{"compound": "Hf5ZrO6", "space_group": "P-6", "system": "+1.5% shear, axes [1-100] and [0001]", "method": "DFT (PBEsol)", "density of states within about 0.4 eV of the Fermi energy [states/eV per atom]": 0.064, "elastic strain energy [meV/atom]": 1.264, "shear stress σs [GPa]": 2.193}
{"compound": "Mg2Sc2S2Se3", "space_group": "P-3m1", "system": "on the lattice of Mg2Ga2S2Se3", "method": "HSE06+D3", "wavenumber of the lowest-lying optical phonon at the Brillouin zone centre (negative if imaginary) [cm-1]": -45.13}
{"compound": "Co4Zn", "space_group": "I4/m", "system": "pressurized to 4 GPa", "method": "PBEsol+DMFT", "maximum dynamically screened moment of a d shell in the paramagnetic state [μB]": 0.760, "largest instantaneous d-shell magnetic moment [μB]": 1.575, "QP mass enhancement": 2.316}
{"compound": "tetragonal strontium carbide", "space_group": "I4/mmm", "system": "biaxial ε∥ = +1.2%, (110) plane", "lab value": "unstrained SrC2 (C11, I4/mmm): a = 4.12, c = 6.69 Å; unstrained SrC2 (I4/mmm): density 3.19 g/cm³ (pycnometry)", "method": "hybrid DFT (HSE06)", "cell parameter a [Å]": 4.126, "lattice parameter c [Å]": 6.876, "density [g/cm³]": 3.167, "average distance from each atom to its closest neighbor [Å]": 1.773, "shortest C–neighbor distance in the first coordination shell [Å]": 1.253, "longest C–X distance (X = first-shell neighbor) [Å]": 1.253}
{"compound": "YZr2Cu", "space_group": "P4mm", "method": "hybrid DFT (HSE06)", "E_form [eV/atom]": -0.1}
{"compound": "LaPtGeN", "space_group": "P4/nmm", "method": "PET-OMat-S (machine-learned potential)", "atomic volume [A^3/atom]": 18}
{"compound": "Nb4AuZnC2", "space_group": "P-6m2", "method": "DFT (r2SCAN)", "density of states within about 0.2 eV of the Fermi energy [states/eV per atom]": 0.509}
{"compound": "ZrTa7", "space_group": "P4/mmm", "method": "SOGGA", "atomic volume [A^3/atom]": 18}